Calculated properties

Sr2GaSn (space group Amm2) by r2SCAN+D3(BJ) (remark: doubtful: it includes the strain energy of another functional's geometry) → formation energy from the elements -0.70 eV/atom
BaAuZn2 (space group R3m) by HSE → volume per atom 26.1 Å³ per atom
AuGaSTe (space group Cc) by r²SCAN → lowest zone-center optical phonon frequency (negative if imaginary) 19.91 cm^-1, direction-averaged optical dielectric constant 7.977, static refractive index n(0) averaged over directions 2.824
Y2InBiO7 (space group Ama2) by r²SCAN → formation energy from the elements -2.50 eV/atom
Al7P2As2Sb3 (space group I-4m2) by GGA-PBEsol → transverse sound velocity v_t of the polycrystalline aggregate 3.092 km s⁻¹, Debye temperature derived from elastic moduli 352.3 K
ordered PbGe0.5Si3.5 (space group Imm2), in the Sn2GeSi7 lattice by r²SCAN → calculated bandgap energy 0.00 eV
TaNb2W2Mo (space group Cmmm) by r²SCAN (remark: without LO-TO splitting) → highest-frequency Γ mode without LO–TO splitting 235 cm^-1
ordered Ba2Mg0.5Cd0.5Bi2 (space group Cm) by GGA-PBEsol → transverse sound velocity v_t of the polycrystalline aggregate 1.540 km s⁻¹, Debye temperature derived from elastic moduli 150.9 K